Calculated properties

compound  space group  system  method  remark  result
Al(CH3)3(ads) on (Al,Ir)-terminated IrAl(110) with Cl preadsorbed at 7.8 nm⁻²  -  cell cross-section 1.02 nm^2  rev-vdW-DF2  this method missed its lab check on clean surfaces; the layer rearranges into a higher form than its reference, and a lower one may exist; it may split as it lands; a bond is so stretched that an adsorbate may be little more than its pieces; an adsorbed state may be short-lived; it binds differently on the clean surface  coverage-induced change in adsorption energy from the clean surface (positive if weaker) 0.94 eV
wurtzite ZnS containing 16.7 at.% cadmium relative to total cations  -  fully relaxed, one Zn40Cd8S48 SQS, uniform switching through the layered hexagonal (P6_3/mmc) structure  HSE06 on r²SCAN+rVV10 geometries  -  calculated VBM–CBM gap (at the transition state) 2.56 eV
clean GaN(10-10)  -  O atom (bonded to H and C, and to Ga of the surface; donating an H bond to N) of intact adsorbed iPrOH, adsorbed at a surface density of 1.01 × 10¹⁴ per cm²  HSE06 ΔSCF on r²SCAN+rVV10 geometries  its lab check passed, but had no case like this; at best metastable, as a reacted form is lower  binding energy Eb of the oxygen 1s level with respect to the vacuum level of the surface without adsorbates (calibrated to one measured line) 537.45 eV
Al vacancy near the interface of Al0.5Ga0.5N strained in-plane to the GaN(0001) lattice  -  interface 2: N-polar GaN(000-1) in contact with Al0.5Ga0.5N, site 6.0 Å into Al0.5Ga0.5N with 4 N neighbours  hybrid DFT (HSE06)  one site in one model  total spin magnetisation in charge state -2 1 μ_B; minimum N–N distance across the vacancy (q = -2) 3.51 Å; maximum on-site spin moment from Hirshfeld partitioning, on N, charge state -2 0.74 μ_B
amorphous In-Ga-O with In:Ga = 1:2  -  O atom (bonded to 2 In and 1 Ga at 1.80 to 2.29 Å), pristine, quenched model 6  HSE06 on r²SCAN geometries  such values missed their lab check; a learned potential made the glass  ¹⁷O C_Q -4.47 MHz
amorphous Ga-Zn-O with Ga:Zn = 5:1  -  Ga atom (bonded to 6 O; 2.61 Å from the defect) at interstitial H (charge -1; as H on metal; nearest metals Ga at 1.6 Å, Ga at 2.3 Å, Ga at 2.6 Å, Ga at 3.0 Å and Ga at 3.2 Å)  DFT (r2SCAN)  such values missed their lab check; a learned potential made the glass; usually not the lowest form at this charge  C_Q(⁷¹Ga) 16.2 MHz; η (EFG) 0.36
clean InP(110)  -  reaction Zn(CH3)2(g) → ZnCH3* + CH3* (dissociative adsorption; ZnCH3 goes to the P atom and CH3 to the In atom) at two top atoms that face each other across a trough (bare In and bare P), 1.47 nm² cell  HSE06-D3(BJ)//r²SCAN+rVV10  not checked against measurements  reactant adsorption energy (negative if bound) -1.05 eV; reaction energy relative to the separated reactants -1.01 eV
NiSi  Pnma  dissolved Be, rich limits set by the pure elements or spontaneous vacancies, ignoring other compounds  RPBE on r²SCAN geometries  the same calculation in r2SCAN missed its lab check  Ni-rich equilibrium activation enthalpy of diffusion via V_Si, with its most stable site as the zero of energy 1.53 eV; equilibrium Ea for Si-vacancy-assisted diffusion from the ground-state site, Si-rich 2.46 eV
H_i close to the Si(001)–Si2N2O boundary  -  0.5 Å within the Si at interface 1, 1 Si bonding partners in the +1 state and 1 Si in the -1 state, EF = VBM(Si), H2 molecule as reference  hybrid DFT (HSE06)  one site in one model; includes a wider rearrangement of the stack; not checked against measurements  formation energy (q = +1) -0.10 eV
alpha-quartz SiO2  P3221  Re on Si's site, charge +2, spin 1/2, about C2 symmetry, nucleus: Re with 4 O at 1.77 Å, part of the defect and with the most spin  r²SCAN on HSE06 geometries  transition-metal guests' couplings missed their lab check; the orbital term is left out, and may be large  anisotropic ¹⁸⁷Re hyperfine constant b (A∥ = a + 2b) 163 MHz
Ta4N5  I4/m, tetragonal  Sn hopping between interstitial positions  DFT (r2SCAN)  not checked against measurements  Em along [001] 4.81 eV; upper bound on the migration barrier for three-dimensional diffusion 5.16 eV; solution energy at the highest saddle point, relative to bulk Sn 10.19 eV
monoclinic HfO2  P21/c  S on O's site next to W on Hf's site, charge +1, spin 1/2, on the O site with 4 Hf at a mean 2.20 Å, about C1 symmetry, nucleus: S with 1 W at 2.27 Å and 3 Hf at 2.44 to 2.50 Å, part of the defect, 2.27 Å from the atom with the most spin  PBEsol on HSE06 geometries  -  ³³S NQCC -8.28 MHz; ∫(ρ↑ − ρ↓) dV over the atom's Voronoi cell 0.045 electrons
CF2 adsorbed on fluorinated hexagonal La2O3(0001), with 15.0 F per nm²  -  coverage 0.83 per nm², intact  rev-vdW-DF2//r²SCAN+rVV10  not checked against measurements; one of several forms of this termination; the surface is metastable, as it has a lower form  Ead (negative values indicate attraction to the surface) -0.47 eV
4H-SiC  -  (F_{i} + Cl_{C}) complex, 4H polytype, charge -1, spin 1/2, on the hexagonal site of C, about C1 symmetry, nucleus: C with 4 Si at 1.88 to 1.90 Å, 4.4 Å from the atom with the most spin  hybrid DFT (HSE06)  -  ¹³C Fermi contact term a 20.1 MHz; anisotropic ¹³C HFC A_aniso (A∥ = A_iso + 2A_aniso) 1.72 MHz; ∫(ρ↑ − ρ↓) dV over the atom's Voronoi cell 0.017 electrons; s contribution to the site's PAW-sphere spin magnetisation 0.003 electrons; PAW-sphere p spin population of the atom 0.009 electrons
WC  P-6m2, hexagonal  La diffusion via vacancies, W-site substitutional–vacancy pair, vacancy also on the W site  DFT (r2SCAN)  this method missed its lab check; may not be converged with the cell's size  extrinsic diffusion activation energy (fixed vacancy concentration) 2.57 eV
MgO  Fm-3m  N on O's site next to a vacancy of O, charge 0, spin 1/2, about C2v symmetry, nucleus: O with 6 Mg at 2.09 to 2.14 Å, 2.09 Å from the atom with the most spin  hybrid DFT (HSE06)  -  PAW-sphere p spin population of the atom 0.015 electrons